First-principles data

Ba3Sr3Pb2SbGe3 (C2), +1% biaxial strain in the (010) plane | HSE12s | density of states within about 0.4 eV of the Fermi energy 0.458 states/eV per atom
W2NiPt (Pmmm) | mBEEF | density of states within about 0.4 eV of the Fermi energy 0.750 states/eV per atom
PbSn2HgSe4 (P2/m) | TM | density of states within about 0.4 eV of the Fermi energy 0.289 states/eV per atom
NiPd3Au2Sn8 (Pm) | AM05 | density of states within about 0.4 eV of the Fermi energy 0.370 states/eV per atom
ordered SnTaS2.5Se1.5 (P3m1), pressure: 3 GPa | r2SCAN+D3(BJ) | density of states within about 0.4 eV of the Fermi energy 0.289 states/eV per atom
C12H8N2Te4 (P-1) | r2SCAN+D3(BJ)-ATM | density of states within about 0.4 eV of the Fermi energy 0.088 states/eV per atom
Co4Pt6Ni2CuAu3 (P1) | DFT-PBEsol | density of states within about 0.4 eV of the Fermi energy 0.961 states/eV per atom | DOS spin polarization near E_F -53.02 % | largest on-site spin moment 1.933 μB
Sr3TiFe2O9 (P4/mmm), uniaxial strain ε = -1.6% along [110] | TASK | density of states within about 0.4 eV of the Fermi energy 0.107 states/eV per atom | DOS spin polarization near E_F 44.02 % | largest on-site spin moment 3.605 μB
Sn2Si6C7Ge (R3m) | DFT-r2SCAN | density of states within about 0.4 eV of the Fermi energy 0.088 states/eV per atom
Mn5Fe2Ni7 (P4/mmm), +2.4% biaxial strain in the (001) plane | DFT-PBEsol | density of states within about 0.4 eV of the Fermi energy 0.910 states/eV per atom | DOS spin polarization near E_F -34.66 % | largest on-site spin moment 3.482 μB | average in-plane stress (tensile positive) 5.816 GPa
AuCu2GaTe4 (Amm2) | r2SCAN+SOC | density of states within about 0.4 eV of the Fermi energy 0.423 states/eV per atom
neptunium disilicide (C2/c), uniaxial strain ε = +1.2% along [010] | DFT-PBEsol | density of states within about 0.4 eV of the Fermi energy 1.843 states/eV per atom | largest on-site spin moment 3.328 μB | E_strain 1.927 meV atom⁻¹ | uniaxial stress (+ tensile, − compressive) 2.593 GPa
La2Ni17 (R-3m) | HSE12s | density of states within about 0.4 eV of the Fermi energy 0.278 states/eV per atom | DOS spin polarization near E_F -24.60 % | largest on-site spin moment 1.048 μB
ZrP12 (Fm-3m) | HISS | density of states within about 0.4 eV of the Fermi energy 0.588 states/eV per atom
TaW3SSe7 (P3m1) | GFN1-xTB (tight binding) | density of states within about 0.4 eV of the Fermi energy 0.326 states/eV per atom
ordered ZrS0.5Se1.25Te0.25 (P3m1), -1.5% (0001) biaxial strain | HSE06+D3(BJ) | density of states within about 0.4 eV of the Fermi energy 0.142 states/eV per atom